Q: What does DFT-PBEsol give for FeNiB2 [P21/m, #11]?
A: The cell volume per atom is 7.7 Å³ per atom.

Task: estimate the WC result for RhPt2Zn (100) [I4/mmm, #139] (film thickness 7.7 Å).
Answer: work function φ 5.06 eV